Task: estimate the r2SCAN result for spinel ZnCo2S4.
Answer: lattice thermal conductivity along a at 300 K by the Boltzmann equation in r2SCAN 27.50 W/(m K), lattice thermal conductivity along b at 300 K by the Boltzmann equation in r2SCAN 27.50 W/(m K), lattice thermal conductivity along c at 300 K by the Boltzmann equation in r2SCAN 27.50 W/(m K), free path beyond which half of the heat is carried at 300 K by the Boltzmann equation in r2SCAN 180.6 nm, mean lattice thermal conductivity with one isotope of each element at 300 K by the Boltzmann equation in r2SCAN 28.40 W/(m K) and share of the heat-carrying phonons' scattering that is by four-phonon collisions at 300 K by the Boltzmann equation in r2SCAN 4.4 %

Task: estimate the r2SCAN+rVV10 result for SO3 (space group P21/c).
Answer: lattice thermal conductivity along a at 300 K by the Boltzmann equation in r2SCAN 0.96 W/(m K), lattice thermal conductivity along b at 300 K by the Boltzmann equation in r2SCAN 5.22 W/(m K), lattice thermal conductivity along c at 300 K by the Boltzmann equation in r2SCAN 0.93 W/(m K), free path beyond which half of the heat is carried at 300 K by the Boltzmann equation in r2SCAN 4.5 nm, mean lattice thermal conductivity with one isotope of each element at 300 K by the Boltzmann equation in r2SCAN 2.39 W/(m K) and share of the heat-carrying phonons' scattering that is by four-phonon collisions at 300 K by the Boltzmann equation in r2SCAN 27.7 %

Task: estimate the r2SCAN result for Sc3Al5O12 (space group Ia-3d).
Answer: lattice thermal conductivity along a at 300 K by the Boltzmann equation in r2SCAN 5.18 W/(m K), lattice thermal conductivity along b at 300 K by the Boltzmann equation in r2SCAN 5.18 W/(m K), lattice thermal conductivity along c at 300 K by the Boltzmann equation in r2SCAN 5.18 W/(m K), free path beyond which half of the heat is carried at 300 K by the Boltzmann equation in r2SCAN 37.8 nm, share of the heat-carrying phonons' scattering that is by four-phonon collisions at 300 K by the Boltzmann equation in r2SCAN 4.8 % and lattice thermal conductivity in its best direction at 300 K by the Boltzmann equation in r2SCAN 5.18 W/(m K)

Q: What does r2SCAN+rVV10 give for CdMnAl4Se8 (space group P-4, no. 81) (remark: without scattering by spins)?
A: The lattice thermal conductivity along a at 300 K by the Boltzmann equation in r2SCAN is 4.60 W/(m K), the lattice thermal conductivity along b at 300 K by the Boltzmann equation in r2SCAN is 4.60 W/(m K), the lattice thermal conductivity along c at 300 K by the Boltzmann equation in r2SCAN is 4.81 W/(m K), the mean lattice thermal conductivity with one isotope of each element at 300 K by the Boltzmann equation in r2SCAN is 4.76 W/(m K) and the lattice thermal conductivity in its best direction at 300 K by the Boltzmann equation in r2SCAN is 4.81 W/(m K).